Computed values

- Ag2Pd2RhO6 (No. 12): DFT-r2SCAN shortest Pd–O distance 2.02 Å, shortest Rh–O distance 2.03 Å, shortest Ag–O distance 2.08 Å
- TlC4O2F2 (P-1): DFT-r2SCAN average net Bader charge per Tl atom 0.85 e, average net Bader charge per C atom 0.76 e, average net Bader charge per O atom -1.27 e, average net Bader charge per F atom -0.68 e